## a-SiO2 with 4.1 surface OH sites per nm², band of the O-C stretch of CH3 bonded to O (mixed with the Si-O stretch of O bonded to C and Si; 3 modes per cell) at the reacting site after the step O-H* + Si(nPr)(OMe)3 → O-Si(OMe)3* + C3H8, computational cell 1.5 nm² in area
r2SCAN+rVV10 results
remark: one small patch, and a learned potential made the glass; the product may have lower forms
average length of the stretching bonds: 1.435 Å
Cartesian force constant of the bonded pair projected onto the bond axis: 19.7 eV/Å²
proportion of the band due to the named motion: 58 %